DFT results

RPBE//rev-vdW-DF2 predicts that dissociation of adsorbed SiH2I2 into SiHI2* and H* on Si-terminated WSi2(112) (tetragonal phase) bearing 9.6 CO per nm² (1.24 nm² of surface per periodic cell) (remark: the layer has a lower arrangement that the search missed; the surface itself rearranges; counts from the reactant's rearranged layer; the search may have missed a lower arrangement of the layer; may include a further rebuilding of the surface; the layer is metastable; only an estimate, as no saddle converged; the top lies below the separated reactants or products) has a transition-state energy relative to the gas-phase reactant of 1.83 eV.

rev-vdW-DF2 gives the reaction CH3OH* → CH3O* + H* on Ru(10-15) precovered with 5.9 C2H5 per nm² (1.35 nm² cell) (remark: this method missed its lab check on clean surfaces' barriers; the layer has a lower arrangement that the search missed; the search may have missed a lower arrangement of the layer; any barrier to entering the layer is left out) a transition-state energy relative to the gas-phase reactant of 0.12 eV.

r²SCAN+rVV10//rev-vdW-DF2 gives the reaction Al(CH3CH(CH2)CH3)3* → Al(CH3CH(CH2)CH3)2* + CH3CH(CH2)CH3* on Al/Ni-terminated NiAl(110) precovered with 1.8 dmap per nm² (1.64 nm² cell, dmap: 1-dimethylamino-2-propoxide) (remark: the same calculation in rev-vdW-DF2 missed its lab check on clean surfaces' barriers; the layer rearranges into a higher form than its reference, and a lower one may exist; the search may have missed a lower arrangement of the layer; any barrier to entering the layer is left out) a transition-state energy relative to the gas-phase reactant of -0.26 eV.

r²SCAN+rVV10//rev-vdW-DF2 predicts that the elementary step Si2Cl6* → SiCl2SiCl3* + Cl* on Mo3Si(110) (Si termination) with CO pre-adsorbed at 3.0 per nm² (1.35 nm² of surface per periodic cell) (remark: the same calculation in rev-vdW-DF2 missed its lab check on clean surfaces' barriers; any barrier to entering the layer is left out; DFT didn't follow the whole path) has a transition-state energy relative to the gas-phase reactant of -0.62 eV.